Calculated properties

thermal-mode ALD of Al3Ti, step 1 Ti(CH3)Cl3, step 2 Al(C2H5)3, on the Al-terminated Al3Ti(110) growth surface, doses: 10 Pa for 2 s then 100 Pa for 10 s, with 5 s purges | a mean-field microkinetic model on RPBE//rev-vdW-DF2 (worse than guessing on published processes) (remark: this model missed its lab check; the model has no sink for the precursor's carbon, so any that stays limits growth; saturation is unsure, as dense layers rebuild the surface; no growth of Al3Ti; that may be false, as this functional puts deposition too far uphill; not yet steady) | net Al growth per cycle (300 °C): 0.024 atoms/nm² | net Ti growth per cycle (300 °C): 0.00 atoms/nm²
thermal ALD of RuAl on Al-terminated RuAl(100) from Ru(dmbd)(CO)3, then Al(N(CH3)2)3, then H2, doses: 10 Pa for 2 s then 100 Pa for 10 s then 100 Pa for 10 s, with 5 s purges, dmbd: 2,3-dimethylbutadiene | a mean-field microkinetic model on optB88-vdW//rev-vdW-DF2 (worse than guessing on published processes) (remark: this model missed its lab check; growth from the precursor alone may be false; the model has no sink for the precursor's carbon, so any that stays limits growth; no growth of RuAl, with solid C favoured; that may be false, as this functional puts deposition too far uphill; not yet steady) | net Al growth per cycle (200 °C): 0.035 atoms/nm² | net Ru growth per cycle (200 °C): 0.00 atoms/nm²
thermal ALD of RhAl on Al/Rh-terminated RhAl(110) from Rh(acac)(CO)2, then AlI3, then H2, doses: 10 Pa for 2 s then 100 Pa for 10 s then 100 Pa for 10 s, with 5 s purges, acac: acetylacetonate | a mean-field microkinetic model on optB88-vdW//rev-vdW-DF2 (worse than guessing on published processes) (remark: this model missed its lab check; the model has no sink for the precursor's carbon, so any that stays limits growth; saturation is unsure, as dense layers rebuild the surface; no growth of RhAl, with solid Al2O3 favoured; that may be false, as this functional puts deposition too far uphill; not yet steady) | net Al growth per cycle (100 °C): 0.030 atoms/nm² | net Rh growth per cycle (100 °C): 0.00 atoms/nm²
thermal ALD cycle Co2(CO)8 → purge → AlH(CH3)2 → purge for CoAl on the Al/Co-terminated (110) surface of CoAl, doses: 10 Pa for 2 s then 100 Pa for 10 s, with 5 s purges | a mean-field microkinetic model on rev-vdW-DF2 (worse than guessing on published processes) (remark: this model missed its lab check; growth from the precursor alone may be false; the model has no sink for the precursor's carbon, so any that stays limits growth; by-products leave only because the model's crowding weakens their binding; unlimited, CVD-like growth from an endless supply of gas, with solid C favoured) | net Al growth per cycle (200 °C): 2.8 atoms/nm² | net Co growth per cycle (200 °C): 2.8 atoms/nm²
thermal ALD of NiAl with Ni(1,4-diisopropyl-1,4-diazabutadiene)2, AlI3 and H2 dosed in that order onto the (110) face of NiAl terminated by both aluminum and nickel, doses: 10 Pa for 2 s then 100 Pa for 10 s then 100 Pa for 10 s, with 5 s purges, iPr-dad: 1,4-diisopropyl-1,4-diazabutadiene | a mean-field microkinetic model on rev-vdW-DF2 (worse than guessing on published processes) (remark: this model missed its lab check; the model has no sink for the precursor's carbon, so any that stays limits growth; self-limited growth) | net Al growth per cycle (400 °C): 0.50 atoms/nm² | net Ni growth per cycle (400 °C): 0.54 atoms/nm²
IrCl(CO)3/purge/AlH3(N(CH3)3)/purge sequence for thermal IrAl ALD on Al/Ir-terminated IrAl(110), doses: 10 Pa for 2 s then 100 Pa for 10 s, with 5 s purges | a mean-field microkinetic model on r2SCAN+rVV10//rev-vdW-DF2 (worse than guessing on published processes) (remark: this model missed its lab check; growth from the precursor alone may be false; the model has no sink for the precursor's carbon, so any that stays limits growth; saturation is unsure, as dense layers rebuild the surface; no growth of IrAl, with solid C favoured; that may be false, as this functional puts deposition too far uphill; not yet steady) | net Al growth per cycle (100 °C): 0.00 atoms/nm² | net Ir growth per cycle (100 °C): 0.035 atoms/nm²